First-principles data

crystal  case  theory  remark  result
dangling bond on an As atom bonded to three Ga, near the HfO2–GaAs(110) interface  1.1 Å into the GaAs from interface 2, the lower (110) face of GaAs against HfO2  HSE06  one site in one model; one charge is only metastable; this method failed its lab check on Si and SiC  (+1/0) charge transition level above the VBM of GaAs -0.59 eV; CTL (+1/0) depth below the GaAs CBM 1.84 eV; thermodynamic transition level ε(+1/0) relative to the valence band maximum of amorphous HfO2 2.52 eV; thermodynamic transition level (+1/0), energy below the conduction band minimum of amorphous HfO2 3.04 eV
Ga dangling bond (backed by two As and one O) with Mg in place of the Ga near the interface of Al2O3 on Ga-terminated GaAs(001)  0.7 Å into the GaAs from interface 1, the upper cation-terminated (001) face of GaAs against Al2O3  HISS  one site in one model; the defect moves or rebonds away from this site; the same calculation in HSE06 missed its lab check  (+2/0) charge transition level above the VBM of GaAs 0.17 eV